{"compound": "Rb2CuAsCl6", "space_group": "P-3m1", "method": "PBE", "remark": "doubtful", "harmonic mean of the directional hole effective masses [m₀]": 4.591}
{"compound": "YScAlN3", "space_group": "I4mm, No. 107", "method": "PBE", "harmonic mean of the directional hole effective masses [m₀]": 0.410}
{"compound": "AlB3N3P", "space_group": "Pmm2", "system": "at 4.5 GPa", "method": "GFN1-xTB (tight binding)", "remark": "doubtful", "harmonic mean of the directional hole effective masses [m₀]": 0.502}
{"compound": "γ-CuI", "space_group": "F-43m, No. 216", "lab value": "hole mass 1.4 m_e (from emission band temperature shift, exciton-electron collision emission)", "method": "GFN1-xTB (tight binding)", "harmonic mean of the directional hole effective masses [m₀]": 0.831}
{"compound": "KCrAs2S7", "space_group": "C2, No. 5", "system": "biaxially strained by +2.4% in the (001) plane, cell otherwise fixed", "method": "PBEsol", "remark": "doubtful", "harmonic mean of the directional hole effective masses [m₀]": 2.821}
{"compound": "ordered MgGe0.5Si0.5N2", "space_group": "Pc, No. 7", "system": "-2% [100] uniaxial strain", "method": "rSCAN", "harmonic mean of the directional hole effective masses [m₀]": 1.504}
{"compound": "RuO4", "space_group": "C2/c, No. 15", "method": "vdW-DF-C09", "remark": "doubtful", "harmonic mean of the directional hole effective masses [m₀]": 2.226}
{"compound": "CsPt2Se3", "space_group": "R-3m, No. 166", "system": "(10-10) in-plane biaxial strain of +2%", "method": "LDA", "harmonic mean of the directional hole effective masses [m₀]": 0.884, "E_strained − E_unstrained [meV per atom]": 3.722, "mean in-plane stress (negative in compression) [GPa]": 1.124}